Calculated properties

Compound & Case & Theory & Remark & Transition level above the valence band top at a hydrostatic volume change of -1.5% (0/-1) [eV] & Transition level above the valence band top at a hydrostatic volume change of +1.5% (0/-1) [eV] & Transition level above the valence band top at -2% biaxial strain in the (001) plane (0/-1) [eV] & Transition level above the valence band top at +2% biaxial strain in the (001) plane (0/-1) [eV] & Transition level above the valence band top at -1% strain under uniaxial stress along [100] in the most favourable orientation (0/-1) [eV] & Transition level above the valence band top at +1% strain under uniaxial stress along [100] in the most favourable orientation (0/-1) [eV] \\
\hline
4H-silicon carbide & Tc substitutional on Si, minimum-energy configuration at every charge state & HSE & its two charges lie on unlike sites or axes; not checked against measurements & 2.399 & 2.366 & 2.289 & 2.297 & 2.326 & 2.356 \\